Formula & Space group & System & Theory & Remark & Maximum zone-center phonon frequency (no LO-TO splitting) [1/cm] \\
\hline
B₄AlSb₃As₂ & Imm2 & [001] axis strained by +2.25%, remaining dimensions unchanged & PET-MAD-S 1.6 (machine-learned potential) & without LO-TO splitting & 618 \\
Pb₂SnSe₂Te & P3m1 & - & MACE-MPA-0 (machine-learned potential) & without LO-TO splitting & 159 \\
Ga₂PN & P4/mmm & biaxial ε∥ = +1.2%, (001) plane & r2SCAN meta-GGA & without LO-TO splitting & 412 \\
Hf₃ZrGa₂C₂ & P3m1 & - & DFT (PBEsol) & without LO-TO splitting & 605 \\
ZnC₄H₄O₄ & C2 & - & r2SCAN meta-GGA & without LO-TO splitting & 3106 \\
Ti₂W & I4/mmm & biaxial ε∥ = -3%, (001) plane & EAM (force field) & doubtful: it relaxed to a cell whose proportions differ from the given one's by over 8%; without LO-TO splitting & 252 \\
Ca₂Al₃ & Fdd2 & - & DFT (PBEsol) & without LO-TO splitting & 354 \\
MgOCl & C2/m & - & r²SCAN+D3(BJ) & without LO-TO splitting & 959 \\
Ga6As5Sb & Pmm2 & - & r2SCAN meta-GGA & without LO-TO splitting & 270 \\
HfZrPtSe₆ & P3m1 & - & rev-vdW-DF2 & without LO-TO splitting & 257 \\
NbCu₂ & Immm & using the NbPd₂ cell parameters & HSE06 hybrid DFT & without LO-TO splitting & 176 \\
SrSnS₂ & P4/mmm & - & optB88-vdW & without LO-TO splitting & 230 \\